With r2SCAN meta-GGA, we obtain for BaP6N12H4 (Fmm2) an unsigned quadrupole coupling constant (QCC) of H of 0.236 MHz and a highest-frequency H NQR line of 0.187 MHz. With r²SCAN+rVV10, we obtain for K2Cu2MgCl6 (C2/m) an unsigned quadrupole coupling constant (QCC) of Cu of 64.1 MHz, a highest-frequency Cu NQR line of 32.1 MHz, a Vzz(Mg) of 0.51 ×10²¹ V/m², a ηQ(Mg) of 0.38, an unsigned quadrupole coupling constant (QCC) of Mg of 2.43 MHz and a highest-frequency Mg NQR line of 0.710 MHz. With r²SCAN+U, we obtain for Sr2NiNbO6 (C2/m) an unsigned quadrupole coupling constant (QCC) of Ni of 1.36 MHz, a highest-frequency Ni NQR line of 0.686 MHz, a Vzz(Nb) of -0.33 ×10²¹ V/m², a ηQ(Nb) of 0.16, an unsigned quadrupole coupling constant (QCC) of Nb of 2.52 MHz and a highest-frequency Nb NQR line of 0.419 MHz. Calculations on LaMg11In (C2/m) with r2SCAN meta-GGA yield an unsigned quadrupole coupling constant (QCC) of In of 71.5 MHz and a highest-frequency In NQR line of 11.2 MHz. Calculations on ScNiPd (C2/m) with r2SCAN meta-GGA yield an unsigned quadrupole coupling constant (QCC) of Ni of 17.3 MHz and a highest-frequency Ni NQR line of 8.66 MHz. With r2SCAN meta-GGA, we obtain for NaAlSi (P4/nmm) an unsigned quadrupole coupling constant (QCC) of Al of 1.10 MHz, a highest-frequency Al NQR line of 0.330 MHz, a Vzz(Si) of -0.61 ×10²¹ V/m² and a ηQ(Si) of 0.00. Calculations on Y5Bi2Sb2 (Cmce) with r²SCAN+rVV10 yield an unsigned quadrupole coupling constant (QCC) of Sb of 46.4 MHz and a highest-frequency Sb NQR line of 13.5 MHz. Calculations on RhSeCl (P3m1) with r²SCAN+rVV10 yield an unsigned quadrupole coupling constant (QCC) of Cl of 6.83 MHz and a highest-frequency Cl NQR line of 3.41 MHz. Calculations on Sm3Ni6Ga2 (Im-3m) with r2SCAN meta-GGA yield an unsigned quadrupole coupling constant (QCC) of Ga of 14.6 MHz and a highest-frequency Ga NQR line of 7.28 MHz. With r2SCAN meta-GGA, we obtain for Zr5GeSb3 (P63/mcm) an unsigned quadrupole coupling constant (QCC) of Sb of 94.6 MHz and a highest-frequency Sb NQR line of 26.4 MHz. With r²SCAN+rVV10, we obtain for RbMg2Cd2Sb3 (Pmmm) an unsigned quadrupole coupling constant (QCC) of Mg of 5.05 MHz, a highest-frequency Mg NQR line of 1.37 MHz, a Vzz(Cd) of -10.3 ×10²¹ V/m² and a ηQ(Cd) of 0.30. Calculations on LiVH4P4O14 (P-1) with r²SCAN+U+rVV10 yield an unsigned quadrupole coupling constant (QCC) of V of 7.55 MHz and a highest-frequency V NQR line of 1.59 MHz. With r2SCAN meta-GGA, we obtain for Ti2MoAl3 (Cmmm) an unsigned quadrupole coupling constant (QCC) of Mo of 0.333 MHz and a highest-frequency Mo NQR line of 0.100 MHz. With r²SCAN+U, we obtain for Ba2CaCuGa2F14 (C2/c) an unsigned quadrupole coupling constant (QCC) of Ca of 2.34 MHz, a highest-frequency Ca NQR line of 0.463 MHz, a Vzz(Cu) of -20.9 ×10²¹ V/m², a ηQ(Cu) of 0.77, an unsigned quadrupole coupling constant (QCC) of Cu of 111 MHz and a highest-frequency Cu NQR line of 60.7 MHz. With r2SCAN meta-GGA, we obtain for Zr2MnAl3 (P6_3/mmc) an unsigned quadrupole coupling constant (QCC) of Mn of 8.42 MHz, a highest-frequency Mn NQR line of 2.32 MHz, a Vzz(Al) of -1.35 ×10²¹ V/m², a ηQ(Al) of 0.28, an unsigned quadrupole coupling constant (QCC) of Al of 4.79 MHz and a highest-frequency Al NQR line of 1.42 MHz. Calculations on CaGa2O4 (Pbcm) with r2SCAN meta-GGA yield an unsigned quadrupole coupling constant (QCC) of Ga of 47.5 MHz and a highest-frequency Ga NQR line of 24.2 MHz.